DFT results

DFT (r2SCAN) gives As1 Ge1 Ta1 in P4/nmm, No. 129 a N(E_F) of 0.26 per eV per atom.
DFT (r2SCAN) predicts that Cu2 Mn1 Sc3 in P4/mmm, No. 123 has a bulk modulus B_0 of 80 GPa.
r2SCAN+rVV10 shifted to the HSE06 gap gives Cl6 In2 Li1 Sc1 in Fm-3m, No. 225 a refractive index n (λ → ∞) of 2.02, a high-frequency dielectric constant ε_∞ of 4.07, a n at 589 nm of 2.09, an Abbe value of 21, a direct-transition absorption onset at α = 1 × 10⁴ cm⁻¹ of 4.51 eV and a calculated E_onset − E_g of 0.32 eV.
DFT (r2SCAN) gives Rh1 Ru2 Sc3 Sn3 in P-62m, No. 189 a L* of 74, an a* of 2, a b* of -4 and a C* of 4.
r2SCAN + SOC predicts that Cs2 P2 Se6 Zn1 in P-1, No. 2 has a bandgap (r2SCAN, SOC included) of 2.24 eV.
DFT (r2SCAN) predicts that Pd3In7 in Im-3m (remark: metallic, and in good metals electrons carry most of the heat) has an electronic contribution to the thermal conductivity at 300 K (Wiedemann–Franz law) of 58 W/m·K, a B/G ratio of 1.96, a P-wave velocity V_P of 4.08 km s⁻¹, a sound velocity v_T (shear mode) of 2.25 km s⁻¹, an average elastic wave velocity v_m of 2.51 km s⁻¹, a Debye temperature (Θ_D) of 269 K and a lower limit of lattice thermal conductivity of 0.62 W/m·K.
DFT (r2SCAN) gives Ba1 Ni9 P5 in P63/mmc, No. 194 a plasma frequency ω_p of 2.39 eV, a v_F,rms of 2.29 ×10⁵ m/s, a figure of merit ρ_0λ of 20.9 ×10⁻¹⁶ Ω m², a minimum plasma energy ħω_p of 1.66 eV, a maximum plasma energy ħω_p of 2.68 eV and a ρ × λ (best axis) of 17.4 ×10⁻¹⁶ Ω m².
DFT (r2SCAN) predicts that Mo1 Ta7 in R-3m, No. 166 has a shortest Ta–Mo distance of 2.79 Å and a minimum Ta–Ta interatomic distance of 2.80 Å.
hybrid DFT (HSE06) predicts that Ga1 H8 Li1 N4 in P21/c, No. 14 has a calculated energy gap of 4.80 eV.
r2SCAN+U predicts that Cr1 O24 P6 Ti5 in P1, No. 1 has a 3d orbital population per Cr atom (occupied states) of 4.0, a normalized first moment of the occupied Cr 3d projected density of states about the VBM of -4.10 eV, a 3d orbital population per Ti atom (occupied states) of 2.1, a normalized first moment of the occupied Ti 3d projected density of states about the VBM of -3.79 eV, a 3p orbital population per P atom (occupied states) of 1.0 and a normalized first moment of the occupied P 3p projected density of states about the VBM of -7.84 eV.
DFT (r2SCAN) gives Co5 Sc1 Ti4 in P4/mmm, No. 123 a reflectivity (450 nm) of 54 %, a reflectivity (550 nm) of 50 %, a reflectivity (633 nm) of 49 % and a reflectivity (650 nm) of 48 %.
DFT (r2SCAN) predicts that Ag1 Li4 Np3 Se8 in R-3m, No. 166 has a Se 4p-band center vs. E_F (occupied states) of -2.66 eV.
r2SCAN+U predicts that Cu1 O8 P2 Ra2 in C2/m, No. 12 has a magnitude of the Cu spin magnetic moment with spin-orbit coupling of 0.72 μ_B.
r2SCAN+U gives Ag2MgMn2O6 in R-3 a magnetisation μ_0M of 0.55 T.
DFT (r2SCAN) gives KAmNb4O12 in Amm2 a shortest Nb–O distance of 1.89 Å, a shortest Am–O distance of 2.44 Å and a shortest K–O distance of 2.64 Å.
r2SCAN+rVV10 gives LaBiCl6 in C2/m a main component V_zz of the EFG tensor at La of -7.68 ×10²¹ V/m², an asymmetry parameter of the electric field gradient at La of 0.69, an absolute value of the nuclear quadrupole coupling constant of lanthanum of 38.2 MHz, a highest zero-field quadrupole resonance frequency of the La nuclei of 7.78 MHz, a main component V_zz of the EFG tensor at Bi of 9.68 ×10²¹ V/m² and an asymmetry parameter of the electric field gradient at Bi of 0.71.